Calculated properties

C16 Zr₂Ni (space group I4/mcm) was studied in PBEsol, where its resistivity at 300 K of a square wire 8 nm wide equals 79.1 μΩ cm. La₄RuCuI₂ (space group R-3m) was studied in r2SCAN, where its volume equals 32 Å³/atom. K₄MgZnO₄ (space group I222) was studied in r2SCAN, where its density equals 3.08 g/cm³, its energy above competing phases equals 16 meV/atom and its cohesive energy equals 3.48 eV/atom. CaMn₂P₂ (space group P-3m1) was studied in r²SCAN+rVV10, where its magnetic moment equals 0.0 μB/atom. Within r²SCAN+D4, La₄S₂O₄(SO₄) (space group C222) is found to have a volume of 17 Å³/atom. NaN₃ (space group Immm) was studied in HSE06, of the electrons alone, at long wavelengths, where its birefringence equals 0.441 and its refractive index equals 1.489. In the lab, NaN3 (R-3m) shows a size of the birefringence of 0.36 (at 589 nm) and a refractive index of 1.38 (in the basal plane). PbF₂ (space group P-3m1) was studied in r²SCAN+rVV10, where its formation energy equals -2.4 eV/atom. Experiment gives PbF2 (phase not stated) a formation enthalpy of -663 kJ/mol (298 K). Within r2SCAN, PbThTe (space group P4/nmm) is found to have a phonon-limited resistivity at 300 K along the best direction of 9.24 μΩ cm, a ratio of the highest to the lowest resistivity by direction of 25.79, a phonon-limited resistivity at 77 K by Ziman's formula in r2SCAN of 2.82 μΩ cm, a rise of the phonon-limited resistivity with temperature at 300 K in r2SCAN of 0.34 % per K, a Drude lifetime of the electrons at 300 K in r2SCAN of 19.8 fs and a plasma energy in r2SCAN of 4.26 eV.